Calculations on a (11-20) slab of Al4TiLa in P6/mmm (4.5 Å thick layer) with PBE yield a computed band gap of 0.00 eV. Calculations on Fe2KAs2 in I4/mmm with SevenNet-l3i5 (machine-learned potential) yield a ΔHf of -0.34 eV per atom. Calculations on bismuth on the tellurium site (Bi(Te)) (site 2 of 4) in Sb2Te3 in Immm (with 16.7% bismuth) with r²SCAN+rVV10 yield a D(E) averaged from about 0.4 eV below to about 0.4 eV above EF of 0.493 states/eV per atom. Calculations on a neutral hafnium vacancy defect (Vac(Hf)) in TiHfC2 in R-3m (28-atom cell, chemical potentials of the pure elements) with MACE-MPA-0 (machine-learned potential) yield an energy of formation of 7.51 eV. With HSE06@PBE, we obtain for a (001) slab of α-cristobalite GeO2 in P41212 (9.1 Å thick layer) an EA of 5.81 eV. With HSE03, we obtain for a (010) slab of BiSb3S2Te4 in Cm (4.2 Å thick layer) an ionization potential of 5.02 eV. Calculations on vanadium on the molybdenum site in MoNa2O4 in I41/amd (1 out of 4) with PBE yield an energy of substitution of 1.45 eV. With PBE0@PBE, we obtain for an ultrathin sheet of Zr2Se3S in Cm (2L) a computed band gap of 1.86 eV.